Calculated properties

Cr₄SiSe₈ [F-43m] by r²SCAN -> theoretical density 5.10 g/cc, crystal binding energy relative to isolated atoms 3.71 eV atom⁻¹